Computed values

trigonal C4H (space group #164), B(C) / the study of a defect (r²SCAN+rVV10, against HSE06's band edges) / defect's formation energy in mid-gap, under the growth that favours it: 0.15 eV
orthorhombic BeGeN2 (space group #33), F(i) / the study of a defect (r²SCAN, against HSE06's band edges) / defect's formation energy in mid-gap, under the growth that favours it: 5.75 eV / mid-gap cost of interstitial F from its element: 1.26 eV
B14As3P11 (space group C2), interstitial H / the study of a defect (r²SCAN+rVV10, against HSE06's band edges) / defect's formation energy in mid-gap, under the growth that favours it: 3.06 eV
tetragonal La2Se4Sr (space group #122), As(Se) / the study of a defect (r²SCAN, against HSE06's band edges, with one trapped carrier's self-interaction removed) / defect's formation energy in mid-gap, under the growth that favours it: 0.82 eV
triclinic CuS3Ta (space group #2), H(i) / the study of a defect (r²SCAN, against HSE06's band edges) / defect's formation energy in mid-gap, under the growth that favours it: 0.51 eV
monoclinic ordered InAs0.125P0.875 (space group #6), H(i) / the study of a defect (r²SCAN+rVV10, against HSE06's band edges) / defect's formation energy in mid-gap, under the growth that favours it: 1.62 eV
monoclinic Ca2GaO6Sb (space group #14), Ga(Sb) / the study of a defect (r²SCAN+rVV10, against HSE06's band edges, with one trapped carrier's self-interaction removed) / defect's formation energy in mid-gap, under the growth that favours it: 1.49 eV
tetragonal O4TiZn2 (space group #91), Mn(Ti) / the study of a defect (r²SCAN, against HSE06's band edges) / defect's formation energy in mid-gap, under the growth that favours it: -0.19 eV
orthorhombic Ac3AlO6 (space group #36), H(i) / the study of a defect (r²SCAN, against HSE06's band edges) / defect's formation energy in mid-gap, under the growth that favours it: 0.36 eV
chalcopyrite LiGaTe2 (space group I-42d), Zn on Ga's site / the study of a defect (r²SCAN, against HSE06's band edges, with one trapped carrier's self-interaction removed) / defect's formation energy in mid-gap, under the growth that favours it: -0.04 eV
orthorhombic Be2GaN4P (space group #31), Na(i) / the study of a defect (r²SCAN, against HSE06's band edges) / defect's formation energy in mid-gap, under the growth that favours it: 5.36 eV / mid-gap cost of interstitial Na from its element: 5.19 eV
SnP2N4 (space group Cmm2), Si on P's site / the study of a defect (r²SCAN+rVV10, against HSE06's band edges, with one trapped carrier's self-interaction removed) / defect's formation energy in mid-gap, under the growth that favours it: 0.48 eV
B2AsP (space group I-42d), interstitial H / the study of a defect (r²SCAN+rVV10, against HSE06's band edges) / defect's formation energy in mid-gap, under the growth that favours it: 3.24 eV
AlSi3C3N (space group P3m1), Al on Si's site / the study of a defect (r²SCAN, against HSE06's band edges) / defect's formation energy in mid-gap, under the growth that favours it: 0.10 eV
BeAl2O4 (space group Fd-3m), interstitial Cl / the study of a defect (r²SCAN+rVV10, against HSE06's band edges) / defect's formation energy in mid-gap, under the growth that favours it: 9.79 eV / mid-gap cost of interstitial Cl from its element: 8.59 eV
monoclinic Be2CuGaTe4 (space group #7), H(i) / the study of a defect (r²SCAN, against HSE06's band edges) / defect's formation energy in mid-gap, under the growth that favours it: 1.85 eV
tetragonal CdCu2Se4Si (space group #121), H(i) / the study of a defect (r²SCAN, against HSE06's band edges) / defect's formation energy in mid-gap, under the growth that favours it: 1.78 eV
monoclinic AlGaLi2S5Zn (space group #4), P(S) / the study of a defect (r²SCAN+rVV10, against HSE06's band edges) / defect's formation energy in mid-gap, under the growth that favours it: 1.15 eV
orthorhombic ordered Ga0.25Al0.75Sb (space group #31), H(i) / the study of a defect (r²SCAN+rVV10, against HSE06's band edges) / defect's formation energy in mid-gap, under the growth that favours it: 1.60 eV
monoclinic LuO4Y (space group #8), Sr(Y) / the study of a defect (r²SCAN, against HSE06's band edges, with one trapped carrier's self-interaction removed) / defect's formation energy in mid-gap, under the growth that favours it: -0.75 eV
tetragonal ordered BeTe0.75Se0.25 (space group #121), Sb(Te) / the study of a defect (r²SCAN, against HSE06's band edges, with one trapped carrier's self-interaction removed) / defect's formation energy in mid-gap, under the growth that favours it: 0.56 eV
La4Al2O9 (space group P21/c), interstitial K / the study of a defect (r²SCAN, against HSE06's band edges, with one trapped carrier's self-interaction removed) / defect's formation energy in mid-gap, under the growth that favours it: 0.44 eV / mid-gap cost of interstitial K from its element: 0.44 eV
triclinic GaSe2 (space group #2), H(i) / the study of a defect (r²SCAN+rVV10, against HSE06's band edges) / defect's formation energy in mid-gap, under the growth that favours it: 0.56 eV
GeB4O7 (space group Pmn21), N on O's site / the study of a defect (r²SCAN, against HSE06's band edges, with one trapped carrier's self-interaction removed) / defect's formation energy in mid-gap, under the growth that favours it: 1.06 eV